Computed values

With RPBE ΔSCF on r²SCAN+rVV10 geometries, we obtain for a surface Pt atom (bonded to 9 Pt, and to N and Hf of the adsorbate; 0.3 Å above the adsorbate-free surface's top heavy atom) beside the adsorbed product of the step Hf(NMe2)4 → Hf(NMe2)3* + NMe2* on clean Pt(111) (surface coverage 0.94 nm⁻²) (remark: its lab check passed, but had no case like this; the program warned about the relaxation's electronic state; the product may have lower forms) a Pt 4f7/2 binding energy (referenced to the Fermi level, calibrated to one measured line) of 71.27 eV and a Pt 4f7/2 relative binding energy (substrate line set to zero) of 0.20 eV.